Simulation summary

crystal, symmetry, method, ωp [eV], rms Fermi velocity ⟨v_F²⟩^(1/2) [×10⁵ m/s], ρ0λ product [×10⁻¹⁶ Ω m²], "ωp,min [eV]", largest principal value of ωp [eV], best-axis ρλ [×10⁻¹⁶ Ω m²]
MnIrO4 (manganese iridium oxide), #65, r2SCAN+U, 1.99, 2.72, 38.6, 1.16, 2.53, 25.3
BaRhPuS3, Cmcm, r2SCAN, 1.85, 3.45, 51.3, 0.26, 3.06, 19.4
NbW5, Cmmm, r2SCAN, 6.74, 8.91, 10.5, 6.58, 6.82, 10.1
Mn3RhS6 (manganese rhodium sulfide), #148, r2SCAN, 1.41, 1.84, 51.1, 1.35, 1.53, 45.3
SrGa3, P63/mmc, r2SCAN, 5.08, 6.79, 13.9, 3.66, 7.11, 8.00
Y-In-Ga compound Y5InGa2, #140, r2SCAN, 1.75, 2.31, 40.3, 1.25, 1.96, 32.4
Ba6Ge5N2, #59, r2SCAN, 1.54, 3.89, 85.6, 0.29, 2.61, 29.9
SrAlSi2 (strontium aluminum silicide), #164, r2SCAN, 2.31, 5.50, 54.5, 1.69, 2.56, 44.9
Sr2MgGa3, Fmmm, r2SCAN, 2.70, 4.37, 32.2, 2.32, 3.07, 25.4
Th-In compound Th8In, #139, r2SCAN, 4.30, 4.09, 12.0, 4.29, 4.30, 11.8
Y2ThRu3, P-3m1, r2SCAN, 4.89, 6.06, 13.0, 4.54, 5.53, 10.5
Sc-Co-Ni-Cu compound Sc4CoNi2Cu, #166, r2SCAN, 2.77, 3.10, 21.6, 1.79, 3.14, 17.0
BaAu2Si (barium gold silicide), #122, r2SCAN, 0.64, 2.68, 355, 0.55, 0.80, 256
Y3Rh7Ge4 (yttrium rhodium germanide), #12, r2SCAN, 2.45, 3.08, 28.1, 2.01, 2.99, 20.5
CaBe2Ge2-type SrPd2Sb2, -, r2SCAN, 3.91, 5.65, 19.8, 2.47, 4.46, 15.5
Hf-Pd-Sn compound HfPd9Sn2, #123, r2SCAN, 2.76, 5.16, 34.7, 2.50, 2.89, 32.1